DFT results

r2SCAN+SOC gives Ca2Y4Au4ZnAgIn6 [Imm2] a heat of formation of -0.76 eV atom⁻¹. r²SCAN predicts that a phosphorus dopant on a sulfur site in tolovkite (IrSbS) (1/8 substitution) has a substitution energy of 0.81 eV. SevenNet-l3i5 (machine-learned potential) predicts that the neutral cesium vacancy in Cs2LuAgBr6 [No. 225] (30-atom supercell, referenced to the pure elements) has a formation energy E_f of 3.15 eV. LDA gives SrPdNiGa5 [Imm2] (remark: doubtful: it includes the strain energy of another functional's geometry) a heat of formation of -0.51 eV atom⁻¹. r²SCAN predicts that Cd substituting for Cu (site 1 of 4) in Pt4PdCu7 [P-3m1] (3.57% Cd) has a lattice constant a of 2.704 angstrom, a unit-cell edge length c of 25.43 angstrom, a doped-site bond distance d_avg, averaged over the 12 nearest neighbours of 2.724 angstrom and a change in average atomic volume of 1.081 %. PBEsol predicts that the neutral yttrium vacancy (11-fold site) in Y6GaBi2 [No. 189] (calculated in a cell of 27 atoms) has an average DOS within approximately ±0.4 eV of the Fermi level of 1.329 states/eV per atom. r²SCAN predicts that Cu2TiF6 [No. 162] has a strong-absorption onset (α = 10 μm⁻¹) of 0.939 eV, a reflectivity R(λ = 589 nm) of 8.708 %, a real part of the complex refractive index at 589 nm of 0.723, an optical extinction coefficient at a wavelength of 589 nm of 0.446, a real part of the complex refractive index at 193 nm of 2.025 and an optical extinction coefficient at a wavelength of 193 nm of 0.595. r2SCAN+rVV10 predicts that a neutral S-on-Ga antisite (site 7 of 8) in Ga8TeSe5S2 [P3m1] (48-atom cell) has a net μ_spin per cell of 0.912 μB and a highest spin moment of any atom of 0.219 μB. r2SCAN+D3(BJ) gives a 2D form of Ag2CdP2S6 [No. 15] (1-layer slab) an electron affinity of 3.82 eV. HSE06 gives the Ru3PtGa4(10-10) surface [No. 166] (4.9 Å thick film) a workfunction of 4.78 eV. OFR2 predicts that Br substituting for Se in TaMoS3Se [R3m] (1 in 4) has an average DOS within approximately ±0.4 eV of the Fermi level of 0.425 states/eV per atom. PBEsol gives Ag5F3Br2 [C2/m] (remark: without LO-TO splitting) a highest optical phonon frequency at Γ of 243 cm^-1. Stillinger-Weber (force field) gives the CdHgZn3Te5(11-20) surface [No. 160] (8.8 Å thick film) a surface energy of 0.61 J/m^2. HSE06 gives a gadolinium dopant on an yttrium site (14-fold site) in Y3CTe [No. 63] (1/18 substitution) a highest spin moment of any atom of 7.023 μB. vdW-DF2 predicts that Cl substituting for S (site 2 of 2) in Sc4CS3 [I4/mmm] (1 in 12) has an average DOS within approximately ±0.4 eV of the Fermi level of 0.397 states/eV per atom. MVS gives a film, in (110) orientation, of ZrAg4 (approx. thickness: 14 Å, orientation: {210} (parent cubic basis), substitution: Au for outermost Ag) a workfunction of 4.67 eV. r²SCAN predicts that Sc6Sn2O [P-3m1] has a lattice constant a of 6.323 angstrom, a unit-cell edge length c of 5.151 angstrom, a density ρ of 4.871 g/cm^3, a mean distance to the closest neighbouring atom of 2.427 angstrom and a shortest nearest-neighbor distance of 2.222 angstrom. vdW-DF3-opt2 predicts that the (110) surface of Sr4Mg3Al [P4/mmm] (14.3 Å film) has a workfunction of 3.02 eV. HSE06 predicts that In substituting for Ta (3-fold site) in Ta3AlC2 [P63/mmc] (1 in 24) has an average DOS within approximately ±0.4 eV of the Fermi level of 0.194 states/eV per atom. PBEsol+DMFT gives Ir8Rh2Co [No. 12] a maximum PM-phase persistent d-shell moment of 0.489 μB, a maximum equal-time d-shell moment of 1.586 μB and a quasiparticle mass renormalization of 1.165. TM predicts that a germanium dopant on an aluminum site (5-fold site) in CaPt4Al6 [No. 187] (1/18 substitution) has an average DOS within approximately ±0.4 eV of the Fermi level of 0.360 states/eV per atom. PBEsol predicts that Sc6Sn2N [No. 225] has a volume per atom of 19.5 A^3/atom. PBEsol gives the (11-20) surface of Zr2N2Te [P63/mmc] (5.5 Å film) an E_vac − E_VBM of 5.37 eV. HISS+SOC gives the IrPtSi(110) surface [No. 216] (9.9 Å thick film) an average DOS within approximately ±0.2 eV of the Fermi level of 0.282 states/eV per atom.